Simulation summary

1. Mg1 O3 Zr1 (P4mm, No. 99): GW (G₀W₀@PBE) computed band gap 3.61 eV